First-principles data

Task: estimate the HSE06 ΔSCF on r2SCAN+rVV10 geometries result for a surface Si atom (bonded to 3 N, and to O of the adsorbate; 0.2 Å below the adsorbate-free surface's top heavy atom) beside intact adsorbed CO on bare β-Si3N4(0001) (coverage 0.67 per nm²) (remark: its lab check passed, but had no case like this; the surface is metastable, as it has a lower form).
Answer: Si 2p3/2 core-level binding energy (CLBE, from the surface's pre-adsorption vacuum level, aligned to one measured peak) 108.75 eV and Si 2p3/2 chemical shift referenced to the substrate's own Si 2p3/2 line 1.93 eV

Task: estimate the PBEsol ΔSCF on r2SCAN+rVV10 geometries result for a surface Si atom (bonded to 3 Si, and to N of the adsorbate; 0.3 Å below the adsorbate-free surface's top heavy atom) beside the adsorbed product of the step HfCp(NMe2)3 → Hf(C5H5)(NMe2)2* + NMe2* on bare Si(100), with buckled dimers (p(2×2)) (coverage 0.85 per nm²) (remark: its lab check passed, but had no case like this; the product may have lower forms).
Answer: Si 2p3/2 core-level binding energy (CLBE, from the surface's pre-adsorption vacuum level, aligned to one measured peak) 104.97 eV and Si 2p3/2 chemical shift referenced to the substrate's own Si 2p3/2 line 0.63 eV